formula  symmetry  system  functional  remark  result  experimental value
Sb₄Se₃  R-3m  -  r²SCAN+rVV10, with independent particles  -  thin-film extinction coefficient (k) at λ = 248 nm 2.49; refractive index n of the film at 248 nm 0.94  -
B₂FeMn₂  P4/mbm  -  r2SCAN  -  elastic shear modulus 164 GPa; Young's modulus 394 GPa  -
double perovskite Gd₂O₆TiZn  -  -  r²SCAN+U, with HSE06's ε∞  -  highest Γ-point phonon frequency including LO–TO splitting 690 cm⁻¹; maximum principal refractive index n_max 2.16  -
Hf6C5  C2/m  -  r2SCAN  -  bulk resistivity at room temperature 17.2 uOhm cm  -
AgO₆TaW  R3  -  r2SCAN  -  r2SCAN phonon thermal conductivity in the a direction at room temperature from Boltzmann transport theory 4.65 W/m·K; lattice thermal cond. κ_latt ∥ b (T = 300 K, r2SCAN, Boltzmann eq.) 4.65 W/m·K; lattice thermal conductivity along the c axis at room temperature (BTE, r2SCAN) 4.60 W/m·K; phonon mean free path at 50% cumulative lattice thermal conductivity at room temperature (BTE, r2SCAN) 5.6 nm; isotopically pure average lattice thermal conductivity at room temperature (r2SCAN, BTE) 4.64 W/m·K; proportion of heat-carrying phonon scattering due to four-phonon interactions in an r2SCAN BTE calculation at room temperature 10.5 %  -
As₂CoO₆  P-31m  -  r²SCAN+U, with HSE06's ε∞  -  highest Γ-point phonon frequency including LO–TO splitting 780 cm⁻¹; inverse effective dielectric constant (1/ε_∞ − 1/ε_0) 0.166  -
In2Te  R-3m  -  r²SCAN+rVV10  -  net magnetic moment μ 0.00 Bohr magnetons per atom  -
ordered CuIn₀.₅Al₀.₅S₂  I-4  temperature: 300, mass of: In, mass: 27.0  Boltzmann equation in r²SCAN, with In's mass set to 27  -  wave-like tunneling fraction of the lattice thermal conductivity at room temperature from the Boltzmann transport equation in r2SCAN with the mass of one element altered 2.61 %; Γ_4ph/Γ_total of heat-carrying phonons at room temperature (r2SCAN, BTE, mass of one element changed) 13.8 %; phonon mean free path at 50% cumulative lattice thermal conductivity at room temperature (BTE, r2SCAN, one element's mass changed) 167.9 nm; lattice thermal conductivity along the a axis at room temperature from the Boltzmann transport equation in r2SCAN with the atomic mass of one element changed 5.00 W/m·K; phonon thermal conductivity along the b axis at room temperature from r²SCAN Boltzmann transport calculations with the mass of one atomic species modified 5.00 W/m·K; κ_ph ∥ c (300 K, phonon BTE, DFT-r2SCAN, modified mass for one element) 4.68 W/m·K  -
beta-FeSi₂  -  -  phonons at Γ and the response to a field (r²SCAN)  -  AMSET input static dielectric constant ε_0 39.2; effective polar optical phonon energy 57 meV  -
3R-NbSe2  R3m  -  r²SCAN+rVV10  -  crystal density 6.16 g/cm^3; formation energy with respect to competing phases -48 meV/atom; crystal binding energy relative to isolated atoms 5.04 eV atom⁻¹; density of states at the Fermi level 0.36 per eV per atom  NbSe2 (P63/mmc): density = 6.3 g/cm³
Ag₃Ga₂Na  P6/mmm  (30-31) face  r2SCAN  -  γ_surf 0.77 J m-2  -
orthorhombic GeMgN₂  -  (210) face  PBEsol  may be polar  γ_surf 1.94 J m-2  -
TiVN2  R-3m  -  r2SCAN  -  bulk elastic modulus 270 GPa  -
Pt₄Si  P4/nmm  -  r²SCAN+rVV10  -  elastic shear modulus 76 GPa; Young's modulus 208 GPa  -
NdO₉Ta₃  P2₁/m  -  HSE06  4f levels left out  computed band gap E_g 4.86 eV  -
Eu2AsCl  R-3m  -  r2SCAN  -  formation enthalpy -1.94 eV atom⁻¹  -
Ag2SnTe2Se  Cmc21  temperature: 300  HSE06  -  κ_L along c at room temperature (HSE06, phonon BTE) 0.83 W/m·K  -
AlInO₆Zn₃  R3m  -  r2SCAN  -  net magnetic moment μ 0.00 Bohr magnetons per atom  -
Nb₃Rh₇  C2/m  -  r2SCAN  -  formation enthalpy -0.54 eV atom⁻¹  -
Ir₂OSc₆  P2₁/c  (110) face  r2SCAN  -  electron work function 3.18 eV  -
ilmenite-type GeO₃Zn  -  -  HSE06  -  computed band gap E_g 4.37 eV  -
ordered Mg₀.₈Zn₀.₂Se  R3m  temperature: 300, grain: 1, mass of: Se, mass: 127.6  Boltzmann equation in r²SCAN+rVV10, with Se's mass set to 127.6  -  directionally averaged κ_L at room temperature from the r2SCAN phonon BTE with one element's mass altered 13.02 W/m·K; lattice thermal conductivity along the most conductive direction at room temperature (BTE, r2SCAN, atomic mass of one element changed) 13.85 W/m·K; lattice thermal conductivity along the least conductive direction at room temperature (BTE, r2SCAN, one element's atomic mass modified) 11.34 W/m·K; r2SCAN-BTE phonon thermal conductivity anisotropy factor (highest/lowest direction) at room temperature after changing the atomic mass of one element 1.22; orientationally averaged lattice thermal conductivity κ_l at room temperature with monoisotopic elements and mass substitution on one species (Peierls–Boltzmann equation, r2SCAN) 14.00 W/m·K; mean fractional linewidth ⟨Γ/ω⟩ at room temperature from the phonon BTE (r2SCAN, one element assigned a different mass) 0.75 %  -
Fe7GaAl4  P-3m1  -  phonons alone in PBEsol, with the spins held in order, at 300 K  -  phonon-limited electron mean free path at room temperature 7.8 nm; electron-phonon resistivity ρ_e-ph at room temperature 24.69 uOhm cm  -
GaNi₃Sc₄  R-3m  -  r2SCAN  -  current spin polarisation (positive for majority spin) 0.00 %; minimum plasma frequency over all directions 4.01 eV; free-carrier plasma frequency along the direction where it is highest 4.51 eV; electron mean free path–resistivity product λρ_0 12.9 10⁻¹⁶ Ω m²; resistivity times electron mean free path along the axis where the product is smallest 12.0 10⁻¹⁶ Ω m²; resistivity × electron MFP, worst axis 15.0 10⁻¹⁶ Ω m²  -
Bi₂O₅Si  Cmc2₁  -  r2SCAN  -  r2SCAN phonon thermal conductivity in the a direction at room temperature from Boltzmann transport theory 1.06 W/m·K; lattice thermal cond. κ_latt ∥ b (T = 300 K, r2SCAN, Boltzmann eq.) 1.71 W/m·K; lattice thermal conductivity along the c axis at room temperature (BTE, r2SCAN) 3.22 W/m·K; phonon mean free path at 50% cumulative lattice thermal conductivity at room temperature (BTE, r2SCAN) 4.3 nm; isotopically pure average lattice thermal conductivity at room temperature (r2SCAN, BTE) 2.01 W/m·K; proportion of heat-carrying phonon scattering due to four-phonon interactions in an r2SCAN BTE calculation at room temperature 19.0 %  -
BaPtZn2  Cmcm  -  the Boltzmann equation for a metal (on r²SCAN's electron-phonon coupling, with PBEsol's spin-orbit correction)  -  electron MFP at room temperature (r²SCAN, incl. SOC correction if any) 5.7 nm; resistivity due to phonon scattering at room temperature, calculated with the r2SCAN functional and any correction for spin-orbit interaction 38.33 uOhm cm; line resistivity at 8 nm linewidth and 300 K (square cross-section, r2SCAN with any spin-orbit coupling correction) 39.1 uOhm cm; Drude relaxation time at room temperature 8.7 fs; r2SCAN electrical resistivity anisotropy ratio (max/min, including any SOC correction) 3.06; phonon-limited resistivity at room temperature along the most conductive direction (r2SCAN, with any spin-orbit correction) 27.66 uOhm cm  -
HIMgS  P6₃mc  -  r2SCAN  -  crystal density 3.24 g/cm^3; formation energy with respect to competing phases 18 meV/atom; crystal binding energy relative to isolated atoms 3.00 eV atom⁻¹  -
stannite Cu2ZnSiTe4  I-42m  -  r2SCAN  -  smallest zone-centre mode Grüneisen parameter γ_i (ω > 50 cm⁻¹) -1.22; Grüneisen parameter γ of the highest Γ-point mode 1.14; pressure coefficient dν/dP of the highest optical mode at Γ 6.89 cm⁻¹ per GPa; highest zone-centre vibrational wavenumber excluding the longitudinal-optical (LO) shift 346 cm⁻¹; ∂ω/∂P (highest-energy Raman-active phonon) 6.89 cm⁻¹ per GPa; hydrostatic bulk modulus 57 GPa  -
AlO₄Ta  C2/m  (40-1) face  r2SCAN  -  γ_surf 0.97 J m-2  -
M-type GdTaO4  C2/c  (010) surface  r2SCAN  -  E_vac − E_VBM 7.66 eV  -
In₂O₅Si  C2/c  -  HSE06  -  ε_∞ 3.35; lowest optical phonon frequency ω_opt(Γ) 79 cm⁻¹; highest Γ-point phonon frequency including LO–TO splitting 1031 cm⁻¹  -
Fe₃SiW₂  P6₃/mmc  -  r2SCAN  -  bulk elastic modulus 238 GPa  -